Calculations on He bound to the Al vacancy in Al3Nb (I4/mmm, tetragonal) (minimum-energy Al position, He coordination: 4 Nb + 8 Al) with r2SCAN+rVV10 on rescaled r2SCAN geometries (remark: not checked against measurements) yield an interstitial He–vacancy binding energy without zero-point correction (positive = attractive) of 2.42 eV and a trapping energy of interstitial helium at the vacancy (positive if trapping is favourable, including r2SCAN zero-point energy) of 2.46 eV.